Computed values

At the PET-OMAD-S (machine-learned potential) level, GaIn4As5 (space group Cm) shows a B0 of 54 GPa.
According to SevenNet-0 (machine-learned potential), BaMnAu2 (space group P4/mmm) (+1% biaxial strain in the (110) plane) has a volume of 24.7 Å^3/atom.